First-principles data

Crystal & Symmetry & System & Functional & Result \\
\hline
CaAuGe & P-6m2 & on the lattice of BaAuGe & PBEsol+SOC & DOS near E$_F$ (about ±0.2 eV) 0.487 states/eV per atom \\
CsYIn$_2$I$_6$ & R3, No. 146 & - & LDA & harmonic average of the effective mass of holes over crystal directions 0.523 m₀ \\
AgSbSe & Pnma & - & HSE03 & calculated E$_g$ (direct) 0.475 eV \\
NiSn$_4$ & Fmmm, No. 69 & - & PET-OMat-S (machine-learned potential) & mean atomic volume 25 Å3/atom \\
AlRhF$_6$ & R$\bar{3}$, No. 148 & -1.5% [1$\bar{1}$00] uniaxial strain & B3PW91 & calculated E$_g$ (direct) 4.540 eV \\
WMo$_8$ & I4/mmm, No. 139 & +2.4% biaxial strain parallel to (100) & PET-MAD-S 1.6 (machine-learned potential) & mean atomic volume 16 Å3/atom \\
PdAu$_5$ & Cmmm, No. 65 & - & PET-OMat-S (machine-learned potential) & E$_{form}$ -0.1 eV atom⁻¹ \\
Mg$_2$BiAsP$_2$ & P1, No. 1 & - & SCAN+rVV10 & mean atomic volume 24 Å3/atom \\
Mg2Zn2SSe3 & P3m1 & +1% uniaxial strain along [11-20] & r²SCAN & average transverse strain -0.315 % \\
LaIr2 & Fd-3m & - & PBEsol & DOS near E$_F$ (about ±0.2 eV) 0.578 states/eV per atom \\
VAu$_7$ & Fm$\bar{3}$m, No. 225 & - & PET-OMat-S (machine-learned potential) & polycrystalline longitudinal sound velocity 3.026 km/s; polycrystalline transverse sound velocity 0.986 km/s; θ$_D$^el 128.1 K \\
LiVO$_3$ & Cm, No. 8 & - & PET-OMAD-S (machine-learned potential) & Voigt–Reuss–Hill shear modulus 13.05 GPa; isotropic Young's modulus in the Voigt–Reuss–Hill (VRH) scheme 35.63 GPa; polycrystalline Poisson's ratio ν (Hill average) 0.365; polycrystalline longitudinal sound velocity 5.161 km/s; polycrystalline transverse sound velocity 2.378 km/s; θ$_D$^el 321.7 K \\
Cs$_3$RbN$_6$Br$_2$ & P4, No. 75 & - & SCAN+rVV10 & CBM effective mass 0.72 m₀ \\
CdHg$_2$ZnTe$_4$ & R3m, No. 160 & - & PET-OMAD-S (machine-learned potential) & mean atomic volume 33 Å3/atom \\
WAl5 & P6322 & - & HSE06 & DOS near E$_F$ (about ±0.4 eV) 0.146 states/eV per atom \\
Co$_2$ZnSn & Fm$\bar{3}$m, No. 225 & +0.8% biaxial strain parallel to (110) & optB88-vdW & magnetic moment per atom 0.1 μ_B/atom \\